With r2SCAN0, of the electrons alone, at long wavelengths, we obtain for BaY2F8 (BYF) in #12 a double refraction of 0.023 and an index of refraction (n) of 1.522. Experiment gives it a refractive index of 1.51 (monoclinic, at 1000 nm, average over directions). With r2SCAN, of the electrons alone, at long wavelengths, we obtain for Zn2MgO3 in #44 a double refraction of 0.021 and an index of refraction (n) of 1.923. With r2SCANh, of the electrons alone, at long wavelengths, we obtain for double perovskite Sr2AlTaO6 in Fm-3m a double refraction of 0.000 and an index of refraction (n) of 1.967. With r2SCANh, of the electrons alone, at long wavelengths, we obtain for delafossite-type NbCuN2 a double refraction of 0.533 and an index of refraction (n) of 3.633.